DFT results

compound	symmetry	case	functional	remark	result
SnAl2Sr3O9	P-3m1, trigonal	-	r²SCAN	-	mean force-constant self-term for Sr 84 N/m; mean force-constant self-term for Al 216 N/m; mean force-constant self-term for Sn 403 N/m; mean force-constant self-term for O 167 N/m
Ni2ThH2	P6/mmm, hexagonal	-	PBEsol + spin-orbit coupling	-	unscreened plasma energy ħω_pl 5.1 eV; ⟨v_F²⟩^(1/2) 0.49 ×10⁶ m/s; D(E_F) including both spins 0.45 per eV per atom; electron-phonon coupling strength 0.46; transport electron-phonon coupling constant 0.45; phonon energy at which the cumulative transport electron-phonon coupling reaches half its total 12 meV
K3As	P63/mmc, hexagonal	-	r2SCAN + spin-orbit coupling	The undoped crystal's own electrons and holes change the coefficient by 10 μV/K or more up to 10¹⁹ per cm³ at 600 K and up to 10²⁰ at 900 K, and the second set's often at heavier doping and lower temperature too. Those values, of which some even have their sign reversed, hang on the gap, and on giving electrons and holes the same relaxation time. r2SCAN usually makes a gap too narrow. HSE06 gives these bands a gap of 0.71 eV; The holes are so heavy that they may hop rather than move in bands, which the calculation assumes	intrinsic Seebeck coefficient at 600 K with DOS scattering -322 μV K⁻¹; intrinsic Seebeck coefficient at 900 K with DOS scattering -193 μV K⁻¹
Mn4Be3Si3O12S	P-43n, cubic	T/K = 600	r2SCAN+U	-	median mean free path (MFP) of heat-conducting phonons 77 nm; median group velocity of heat-carrying phonons 3.3 km s⁻¹; κ-weighted median phonon relaxation time 16 ps